Computed values

SnZrCo2H6 (Amm2) (ferromagnetically ordered) was studied in optB86b-vdW, where its calculated band-gap energy equals 0.00 eV.
Within r2SCAN+rVV10, VGaC2 (R3m) is found to have a mean atomic volume of 11.9 Å3/atom.
Co6MoW (P-6m2) (at 15 GPa) was studied in r²SCAN, where its magnetization M equals 0.31 μ_B/atom.
Within optB86b-vdW, ScZn2CuSe4 (I-42m) (-3% equibiaxial strain in (001), other strain components zero) is found to have an E_strained − E_unstrained of 17.92 meV/atom and an avg. in-plane stress (+ = tension) of -4.246 GPa.
Within r²SCAN, a sheet of MoWO6 (+2% in-plane biaxial strain) (remark: doubtful) is found to have an ionisation energy of 8.94 eV.
ZnSn4Se5 (I4/mmm) (at 1.5 GPa) was studied in PBE (remark: doubtful), where its near-Fermi-level density of states (DOS, window half-width ≈ 0.2 eV) equals 0.093 states/eV per atom.
Li6O2ClI (P4/mmm) was studied in PBE, where its mean atomic volume equals 13.1 Å3/atom.
Within PET-OMat-S (machine-learned potential), ZnMgSe2 (Cm) (uniaxially strained by -2.4% along [001]) is found to have a mean atomic volume of 25.1 Å3/atom.